Computed values

γ-germanium nitride by DFT (PBEsol) => a 8.248 Å; vs measured: a = 8.213 Å (γ, spinel)
TiNbGe$_2$ (space group Cmmm, #65) by DFT (PBEsol) => a 3.598 Å, length of lattice vector b 4.693 Å, c-axis length 7.596 Å, D$_{calc}$ 7.407 g/cm³, mean nearest-neighbour (NN) spacing 2.598 Å, smallest interatomic separation 2.579 Å